First-principles data

Formula & Theory & Remark & Hopping diffusion barrier in the easiest direction [eV] \\
\hline
adsorbed Hf monomer on ML 1T-HfS2 & HSE06//r2SCAN+rVV10 & the same calculation in r2SCAN+rVV10 missed its lab check on barriers; the program warned about an electronic state; assumes that the spin changes freely along the path & 0.826 \\